crystal  space group  functional  formation energy per atom [eV per atom]
Mn2Pd5Ge  Pbam  DFT (r2SCAN)  -0.51
Ti3Ta3Pt2  Pmm2  DFT (r2SCAN)  -0.62
Sc2Pd2Ge  C2/c  DFT (r2SCAN)  -0.91
NbNi9Ga2  P4/mmm  DFT (r2SCAN)  -0.30
LaIrAl11  C2/m  DFT (r2SCAN)  -0.34
WRhIr4  Cmmm  DFT (r2SCAN)  -0.23
V6MnRu5  Immm  DFT (r2SCAN)  -0.29
CsRbAs2S4  C2  r2SCAN+rVV10  -0.74